Simulation summary

crystal  symmetry  theory  energy offset between the first and second valence bands [eV]
CuP4N7  #31  r²SCAN  0.00
Cu2ZnSiTeS3  #8  r²SCAN  0.16